DFT results

tetragonal Al2SbAs (#115), B on the As site, ordered alloy
functional: hybrid DFT (HSE06)
remark: may be too deep
ZPL of the conduction-band-to-defect transition (initial charge state -1): 0.84 eV
reorganisation energy λ for electron capture by a centre of charge -1: 0.31 eV
⟨ħω⟩ (e⁻ capture, initial q = -1): 34 meV
Huang–Rhys factor S (lower bound, electron capture, q = -1): 9.2
classical electron capture barrier for charge state -1: 0.23 eV
peak emission energy E_em for electron capture at charge -1 (if radiative): 0.54 eV

MgO (Fm-3m), Al on Mg's site next to Sc on Mg's site, charge +1, spin 1/2, about C2v symmetry, nucleus: Sc with 6 O at 2.13 to 2.20 Å, part of the defect and with the most spin
functional: DD-PBE0 on HSE06 geometries
remark: transition-metal guests' couplings missed their lab check; the orbital term is left out, and may be large
Fermi contact hyperfine coupling of ⁴⁵Sc: -82.1 MHz
axial ⁴⁵Sc HFC parameter b (A_∥ = A_iso + 2b): -37.6 MHz

gaseous LaCl3(NMe3), name: trichloro(trimethylamine)lanthanum
functional: ωB97X-D3(BJ)
La Hirshfeld charge: 0.73 e
q_Hirshfeld per Cl atom: -0.35 e
q_Hirshfeld(NMe3): 0.33 e

TiO2 in non-crystalline form, one H2O molecule, at one cell's bottleneck, in a ring of 7 Ti and 7 O atoms, centred 1.6 Å from the nearest atom of the undisturbed glass, closest contact H to O 1.48 Å, at the transition state
functional: r2SCAN+rVV10
remark: a learned potential made the glass; bonds of the glass change; for the intact gas, which may also react with the glass; a lower path may be missing
ω_harm of the guest (7th highest mode, fixed host): 560 1/cm
ω_harm of the guest (8th highest mode, fixed host): 370 1/cm

Si0.5Ge0.5(100)-(2×1), with one H on each dimer atom, band of the antisymmetric C-H stretch of CH3 bonded to N (the lower in wavenumber of 2 such; 5 modes per cell) at the reacting site after the step Si-H* + Hf(NEtMe)4 → Si-Hf(NEtMe)3* + HNEtMe, 1.2 nm² cell
functional: DFT (PBEsol)
remark: one random arrangement of the alloy; the product may have lower forms
average length of the stretching bonds: 1.111 Å

AlH3I* + ZrI3* → ZrHI3* + AlH2I* on the Al-terminated D023 ZrAl3(110) surface
functional: rev-vdW-DF2
Al–H distance in the transition state, breaking bond: 2.22 Å
H-Zr bond length in the transition state (forming bond): 3.07 Å
magnitude of the imaginary vibrational wavenumber at the saddle point, slab kept rigid: 526 1/cm
net Bader charge on the adsorbate in the activated complex: -2.09 e
change in forward activation energy on including zero-point energy: -0.03 eV

intermediate in the aqueous cleavage of the Ge-Ge bond of GeH(OH)2-GeH3 (a cluster model of germanium) by acid hydrolysis with H3O⁺, 3 further explicit waters, etchant at 1 mol/L, direct path with no adduct; at this point: with the bond broken and a new group on the center
functional: ωB97M-V/SMD//B3LYP-D4
IAO charge on the central Ge atom: 1.53 e
intrinsic atomic orbital (IAO) charge of the departing germanium: -0.32 e

a-In-Ga-O (cation ratio In:Ga = 1:5), Ga atom (bonded to 5 O; 3.99 Å from the defect) at interstitial H (charge +1; as a hydroxyl; nearest metals Ga at 2.3 Å, In at 2.4 Å, Ga at 2.5 Å, In at 2.7 Å and Ga at 2.8 Å)
functional: DFT (r2SCAN)
remark: not checked against measurements; a learned potential made the glass; without the cell's charged background, about 0.2 eV higher per unit of positive charge; with the core hole its sign may differ
Ga 1s binding energy shift without final-state effects, relative to the Ga average in the defect-free film: 0.37 eV
ΔE_B(Ga 1s, initial state) with respect to the same site in the defect-free cell: 0.06 eV

diamond(111) with each topmost C atom bonded to one H atom, band of the torsion of CH3 bonded to N (mixed with the skeletal bend at Hf bonded to C and three N; Hf-N stretch of N bonded to two C and Hf; the lower in wavenumber of 2 such; one mode per cell) at the reacting site after the step C-H* + Hf(NMe2)4 → C-Hf(NMe2)3* + HNMe2, A_cell = 0.9 nm²
functional: r2SCAN+rVV10
remark: the product may have lower forms; less sure, as it couples to atoms that were held
contribution of the assigned motion to the band: 40 %

hexagonal La2O3 (#164), interstitial H atom, charge -1, D3d symmetry, local vibrational mode: the 2nd highest of 3
functional: DFT (r2SCAN)
E_kin(atom)/E_kin(mode) for O at 2.56 Å from the defect H (rank 6 of 6 such atoms, largest share first): 0.03
angle between the c axis and the displacement of the defect H atom: 0 degrees

zero-bias MIM junction of FE ZrO2(111) (Pca2_1) with Ru(0001) on both sides, thickness 10 cation layers, hcp-Ru strained to the film's in-plane lattice, single domain, abrupt interfaces, cubic fluorite as the polarization reference
functional: PBEsol on r2SCAN+rVV10 geometries
remark: the same calculation in HSE06 missed its lab check
Φ_n (P pointing away from the interface): 1.38 eV
Schottky barrier for electrons Φ_Bn (P toward the contact): 1.60 eV
hole barrier height for polarization directed away from the interface: 2.44 eV
Schottky barrier for holes Φ_Bp (P toward the contact): 2.22 eV

a shorted capacitor of polar (Pca21) HfO2 (001) between W(110) electrodes, 8 cation planes thick, bcc W strained to fit the film, abrupt single-domain model, polarization counted from cubic fluorite, with 1/2 H added for each outermost cation at its top interface
functional: RPBE on r2SCAN+rVV10 geometries
remark: not checked against measurements
Φ_Bn(P↑) − Φ_Bn(P↓), averaged over both interfaces: -0.14 eV
areal energy difference ΔE/A (polarised up minus polarised down): -0.09 J/m²

clean m-HfO2(001), F atom (in F4Mo; bonded to Mo; F-Mo 1.86 Å) of reacted MoF6 (split into F4Mo (on Hf and O) and 2 × F (on Hf)), adsorbed at an areal density of 0.95/nm²
functional: HSE06 ΔSCF on r2SCAN+rVV10 geometries
remark: its lab check passed, but had no case like this; the surface is metastable, as it has a lower form; other products may be lower
F 1s BE (vs. E_vac of the adsorbate-free surface, one-point calibration to experiment): 690.77 eV

alpha-GeSe (Pnma), Ag on Ge's site
functional: hybrid DFT (HSE06)
remark: a further charge may be stable
most positive thermodynamically stable charge state: 0.00 e
lowest value of q among the stable charge states: -1 e

a Si vacancy near the interface of nitrided SiO2 on Si(110), 8.4 Å into the Si from interface 1, at a site bonded to 4 Si
functional: HISS
remark: one site in one model; the same calculation in HSE06 missed its lab check
(+2/+1) charge transition level above the Si VBM: 0.07 eV
(+1/0) charge transition level above the Si VBM: 0.40 eV
(0/-1) charge transition level above the Si VBM: 0.96 eV
(-1/-2) charge transition level above the Si VBM: 1.17 eV

rock-salt BaO with 2 Ca for Ba in 16 formula units, one quasi-random cell, stress-free, space group Fmm2, pseudocubic axes a ≤ b ≤ c
functional: DFT (LDA)
remark: not checked against measurements; functionals disagree on whether it's polar; the cell is polar, so this may be a frozen ferroelectric's response; includes local shifts around the defects
P_ion (formal charges): 10.5 μC cm⁻²